DFT results

Calculations on a neutral O-site vacancy (next to 2 Ti) in trigonal Sr3NbTi2O9 (P-3m1, No. 164) (30-atom cell, chemical potentials of the pure elements) with HSE06 (remark: doubtful: it includes the strain energy of another functional's geometry) yield a ΔE_f of 6.4 eV. With r2SCAN, we obtain for neutral O in an interstitial position in tetragonal Ti2SiAs3 (P-4m2, No. 115) (24-atom cell, chemical potentials of the pure elements) a ΔE_f of -1.7 eV. Calculations on neutral H in an interstitial position in orthorhombic Nb5B2As (Fmmm, No. 69) (32-atom cell, chemical potentials of the pure elements) with HSE06 (remark: doubtful: it includes the strain energy of another functional's geometry) yield a ΔE_f of -0.6 eV. Calculations on a neutral Si-site vacancy (site 5 of 5) in monoclinic Ge6Si5C3 (Cm, No. 8) (28-atom cell, chemical potentials of the pure elements) with r2SCAN yield a ΔE_f of 2.0 eV. Calculations on a neutral Co vacancy (site 4 of 4) in Fe3Co4Pt2Ni (P4mm) (40-atom cell, from the pure elements) with PET-OMat-S (machine-learned potential) yield a ΔE_f of 1.1 eV. With rVV10, we obtain for a neutral Ag-site vacancy (site 2 of 2) in rhombohedral LiAg2BiCl6 (R3, No. 146) (30-atom cell, chemical potentials of the pure elements) (remark: doubtful: it includes the strain energy of another functional's geometry) a ΔE_f of 1.0 eV. Calculations on a neutral Co-site vacancy in cubic HfCoNi4 (F-43m, No. 216) (24-atom cell, chemical potentials of the pure elements) with PBEsol yield a ΔE_f of 1.3 eV. Calculations on a neutral Te-site vacancy (site 3 of 3) in monoclinic Ba2GaTe4 (P21/m, No. 11) (28-atom cell, chemical potentials of the pure elements) with r2SCAN+D3(BJ)-ATM (remark: doubtful: it includes the strain energy of another functional's geometry) yield a ΔE_f of 1.0 eV. Calculations on a neutral In vacancy (site 3 of 4) in Ba2In5Al3 (P-4m2) (30-atom cell, from the pure elements) with LDA (remark: doubtful: it includes the strain energy of another functional's geometry) yield a ΔE_f of 1.5 eV. With r2SCAN+D3(BJ)-ATM, we obtain for a neutral O-site vacancy (site 3 of 6) in triclinic Cd3B2O6 (P-1, No. 2) (44-atom cell, chemical potentials of the pure elements) (remark: doubtful: it includes the strain energy of another functional's geometry) a ΔE_f of 5.2 eV. Calculations on a neutral O-site vacancy (site 3 of 5) in monoclinic Ni2VPO7 (Cm, No. 8) (33-atom cell, chemical potentials of the pure elements) with HSE06 yield a ΔE_f of 4.6 eV. Calculations on a neutral C-site vacancy (next to 6 Ti) in hexagonal Ti2MoC2Si (P63mc, No. 186) (48-atom cell, chemical potentials of the pure elements) with PET-OMAD-S (machine-learned potential) yield a ΔE_f of 2.1 eV. With PBEsol, we obtain for a neutral P-site vacancy in tetragonal YbNi4P2 (P42/mnm, No. 136) (28-atom cell, chemical potentials of the pure elements) a ΔE_f of 3.5 eV. Calculations on a neutral Sn vacancy (next to 2 S and 4 Se) in Sn3PtS4Se4 (Pm) (24-atom cell, from the pure elements) with SCAN+rVV10 (remark: doubtful: it includes the strain energy of another functional's geometry) yield a ΔE_f of 3.8 eV. Calculations on a neutral Ir-site vacancy (site 1 of 2) in tetragonal CrIr2Rh (I-4m2, No. 119) (32-atom cell, chemical potentials of the pure elements) with r2SCAN yield a ΔE_f of 2.2 eV. With LDA, we obtain for a neutral Cr-site vacancy (next to 8 Al and 6 Cr) in orthorhombic CrAl (Pnma, No. 62) (in the aluminum-rich limit, using a cell of 32 atoms) (remark: doubtful: it includes the strain energy of another functional's geometry) a ΔE_f of 0.7 eV. With SOGGA, we obtain for a neutral native Sb interstitial in trigonal Bi5SbTe9 (P3m1, No. 156) (45-atom cell, chemical potentials of the pure elements) (remark: doubtful: it includes the strain energy of another functional's geometry) a ΔE_f of 1.4 eV. With PBEsol, we obtain for a neutral native Cl interstitial in rhombohedral Na2PbMnCl6 (R3, No. 146) (30-atom cell, chemical potentials of the pure elements) a ΔE_f of 0.0 eV. Calculations on a neutral S-site vacancy (site 5 of 8) in triclinic CaSb2S4 (P1, No. 1) (28-atom cell, chemical potentials of the pure elements) with vdW-DF2 yield a ΔE_f of 1.2 eV. With r2SCAN, we obtain for neutral Ar in an interstitial position in hexagonal Nb2GaN (P63/mmc, No. 194) (32-atom cell, chemical potentials of the pure elements) a ΔE_f of 10.4 eV. With r2SCAN, we obtain for neutral Ti on the vanadium site in tetragonal TiV4Mo3 (P4/mmm, No. 123) (32-atom cell, chemical potentials of the pure elements) a ΔE_f of 0.2 eV. Calculations on a neutral Sn-site vacancy in cubic Ba4PbSn3O12 (Im-3m, No. 229) (40-atom cell, chemical potentials of the pure elements) with r2SCAN+SOC (remark: doubtful: it includes the strain energy of another functional's geometry) yield a ΔE_f of 11.8 eV. With r2SCAN+SOC, we obtain for a neutral Na-site vacancy in orthorhombic CsNa2Bi (Pmmn, No. 59) (32-atom cell, chemical potentials of the pure elements) (remark: doubtful: it includes the strain energy of another functional's geometry) a ΔE_f of 0.9 eV. With PBEsol, we obtain for a neutral Mn-site vacancy in tetragonal Zr2MnZn (P4/mmm, No. 123) (32-atom cell, chemical potentials of the pure elements) a ΔE_f of 1.0 eV.